Calculated properties

We ran optB88-vdW//rev-vdW-DF2 on the decomposition of adsorbed SiOC(CF₃)(CHC(CF₃)(O)) to adsorbed hexafluoroacetylacetonate and an adsorbed silicon atom on Ir(111) (hfac: hexafluoroacetylacetonate) (remark: not checked against measurements) and found that its reaction energy with each species adsorbed separately is 0.37 eV.
We ran r2SCAN+rVV10//rev-vdW-DF2 on the elementary step H₂O* + I* → HI* + OH* on Mo(111) (remark: not checked against measurements) and found that its reaction energy with each species adsorbed separately is 1.47 eV.